Computed values

BiAsS3 (space group Pnma) | r2SCAN, of the electrons alone, at long wavelengths | refractive index: 3.281 | birefringence Δn: 0.052
X2-scandium oxyorthosilicate (space group C2/c) | r2SCAN, of the electrons alone, at long wavelengths | refractive index: 1.903 | birefringence Δn: 0.030; vs experiment: refractive index = 1.84 (monoclinic C2/c, single crystal, middle principal value)
Al4GeO8 (space group C2/m) | HSE06, of the electrons alone, at long wavelengths | refractive index: 1.724 | birefringence Δn: 0.061
ZrY2O5 (space group Pnma) | r2SCAN, of the electrons alone, at long wavelengths | refractive index: 2.162 | birefringence Δn: 0.059
corundum-type Ta2Mg4O9 | HSE06, of the electrons alone, at long wavelengths | refractive index: 1.862 | birefringence Δn: 0.020
Rb3As2Cl9 (space group Pnma) | r2SCAN, of the electrons alone, at long wavelengths | refractive index: 1.952 | birefringence Δn: 0.020
Lu2CaO4 (space group Pnma) | r2SCAN, of the electrons alone, at long wavelengths | refractive index: 1.998 | birefringence Δn: 0.060
Al2Sr2O5 (space group Ima2) | r2SCAN, of the electrons alone, at long wavelengths | refractive index: 1.813 | birefringence Δn: 0.022
Ca2BiVO6 (space group Cmc21) | HSE06, of the electrons alone, at long wavelengths | refractive index: 1.892 | birefringence Δn: 0.147
HfSr2S4 (space group Pbam) | HSEsol, of the electrons alone, at long wavelengths | refractive index: 2.310 | birefringence Δn: 0.175
NiMg3O4 (space group Pm-3m) | HSE06, on the structure from r2SCAN+U, of the electrons alone, at long wavelengths | refractive index: 1.882 | birefringence Δn: 0.000
Sr2Hf3O8 (space group C2/m) | r2SCAN, of the electrons alone, at long wavelengths | refractive index: 1.880 | birefringence Δn: 0.168
Sr3Cs2Cl8 (space group C2/m) | r2SCAN, of the electrons alone, at long wavelengths | refractive index: 1.509 | birefringence Δn: 0.018